With r2SCAN+rVV10, we obtain for ordered Ga<sub>0.75</sub>Al<sub>0.25</sub>P (I-42m) a V/N of 20.2 A^3/atom.

Experiment gives F3 Y1 (Pnma) a formation enthalpy of -1718.8 kJ/mol (298 K). With r²SCAN, we obtain for F3 Y1 (P-3c1) a formation enthalpy of -4.46 eV atom⁻¹.

Calculations on Ti2Ge (P63/mmc) with r²SCAN yield an ω<sub>p</sub>,mid/ω<sub>p</sub>,max (principal values) of 0.48, a solar-weighted absorptance of a planar surface of 43 %, a plasmonic FOM (−Re ε/Im ε) at 1550 nm of 0.00, a R(1550 nm) of 68 % and a reflectivity difference ΔR between polarisations at λ = 1550 nm of 13 points.

Calculations on Cr1 Er1 O6 Te1 (P-31c) with r2SCAN+U yield a shear modulus of elasticity of 86 GPa and a modulus of elasticity of 220 GPa.

Calculations on the Au1 In2 Y1(021) surface (Cmcm) with r²SCAN yield an E<sub>vac</sub> − E<sub>F</sub> of 3.58 eV.

Calculations on In2 Mg1 N2 (R-3m) with r2SCAN+rVV10 yield a bulk modulus of 118 GPa.

With HSE06, we obtain for Bi1 Mg2 O6 P1 (Cmcm) a theoretical band-gap energy of 5.08 eV.

With r²SCAN, we obtain for the As2 Ga4 O9(010) surface (Pbam) an ionisation energy of 6.70 eV.